Calculated properties

Within HSE06 on r²SCAN geometries, a Ga atom (bonded to 5 O; 3.85 Å from the defect) at an O vacancy with one H 2.6 Å away (charge -1; as H on metal; the missing O was bonded to 2 In and 2 Zn; the metals nearest to the vacant site are In at 1.6 Å, In at 2.0 Å, Zn at 2.2 Å, Zn at 2.3 Å and Ga at 3.4 Å) in low-density amorphous InGaZnO4 (5.24 g/cm³) (remark: such values missed their lab check; a learned potential made the glass; metals trap two of the electrons, and in HSE06 such forms are almost never as stable as charge +1) is found to have a nuclear quadrupole coupling constant C_Q of ⁷¹Ga of -17.5 MHz.